We ran DFT-LDA on Al5C3N (space group P6_3mc) (+2% biaxial strain parallel to (0001), zero out-of-plane strain) and found that its total energy per atom referenced to zero strain is 12.07 meV/atom and its mean in-plane stress σ_∥ (positive = tensile) is 8.646 GPa.

We ran r²SCAN on Pb2NaKBr6 (space group R3) ([1-100] axis strained uniaxially by +0.8%) and found that its avg. transverse strain ε_T is -0.318 %.

When BeZnSi2As4 (space group I-42m) is calculated with GGA-PBEsol (remark: without LO-TO splitting), the top zone-centre optical mode is 536 cm-1.

When ZrHfGe2O8 (space group Cm) is calculated with optB88-vdW, the volume is 12.5 Å³ per atom.

When V2Ir3 (space group Immm) (at 12 GPa) is calculated with r²SCAN, the volume is 13.3 Å³ per atom.

When Ti4ZrRh (space group P4/mmm) is calculated with AM05 (remark: doubtful: it includes the strain energy of another functional's geometry), the formation energy is -0.28 eV per atom.

When Ga3AlPAs3 (space group Pmm2) is calculated with GGA-PBEsol (remark: doubtful), the static dielectric constant is 13.9.

We ran r²SCAN on Ag4Au (space group I4/m) (P = 2.5 GPa) and found that its volume is 17.0 Å³ per atom.